[r2SCAN+SOC] Hf3Zr2Ti2N7(100) slab [C2/m], t_film = 9.8 Å: density of states within about 0.2 eV of the Fermi level = 0.379 states/eV per atom
[DFT-LDA] RhPt4Al5(101) slab [P4/m], t_film = 8.5 Å: density of states within about 0.2 eV of the Fermi level = 0.376 states/eV per atom
[TM] ScHf2Si2 [P4/mbm]: density of states within about 0.2 eV of the Fermi level = 0.949 states/eV per atom
[DFT-LDA] Mg3Sc4Al(110) slab [P4/mmm], t_film = 9.9 Å: density of states within about 0.2 eV of the Fermi level = 1.369 states/eV per atom
[HSE] YPdZn [P-62m]: density of states within about 0.2 eV of the Fermi level = 0.612 states/eV per atom
[GGA-PBEsol] CaPtZn3 [Cmcm], (110) surface, 10.3 Å film: density of states within about 0.2 eV of the Fermi level = 0.398 states/eV per atom
[MS-B86bl] Sr2Ag2In [C2/c], (010) surface, 12.2 Å film: density of states within about 0.2 eV of the Fermi level = 0.715 states/eV per atom
[mBEEF] VNi2Al [Fm-3m], (110) surface, 8.1 Å film: density of states within about 0.2 eV of the Fermi level = 0.937 states/eV per atom
[r²SCAN] ScZr4Co5 [P4/mmm]: density of states within about 0.2 eV of the Fermi level = 0.494 states/eV per atom, spin polarisation near the Fermi level = 56.25 %, largest spin moment on one atom = 1.458 μB
[GGA-PBEsol] CoNi2Zn(10-10) slab [R-3m], t_film = 5.8 Å: density of states within about 0.2 eV of the Fermi level = 1.136 states/eV per atom, spin polarisation near the Fermi level = -58.71 %, largest spin moment on one atom = 1.853 μB
[GGA-PBEsol] CaInN, (100) film, about 11 Å thick (on the ordered crystal's own axes), with Ag for the outermost In: density of states within about 0.2 eV of the Fermi level = 0.598 states/eV per atom
[r²SCAN] La5Ag4Cu [P4/mmm]: density of states within about 0.2 eV of the Fermi level = 0.881 states/eV per atom
[DFT-LDA] ZrNbNiP [P21/m], (010) surface, 5.3 Å film: density of states within about 0.2 eV of the Fermi level = 1.016 states/eV per atom
[r²SCAN] Nb4Sn3(101) slab [I4/mmm], t_film = 10.6 Å: density of states within about 0.2 eV of the Fermi level = 0.696 states/eV per atom
[GGA-PBEsol] SrAuZnSi2 [I-4m2]: density of states within about 0.2 eV of the Fermi level = 0.225 states/eV per atom, shear modulus (Hill average) = 51.11 GPa, Young's modulus (Hill average) = 128.4 GPa, elastic constant C11 = 154.3 GPa, elastic constant C12 = 34.10 GPa, elastic constant C13 = 63.06 GPa
[WC] Mg3PdIn, (001) film, about 9 Å thick (on the ordered crystal's own axes), with Tl for the outermost In (remark: doubtful): density of states within about 0.2 eV of the Fermi level = 0.539 states/eV per atom